First-principles data

formula & space group & system & functional & electronic DOS in a window of about ±0.2 eV centered on the Fermi energy [states/eV per atom] \\
\hline
vanadium digermanide & P6_222 & (11-20) facet, 6.3 Å film & LDA & 0.656 \\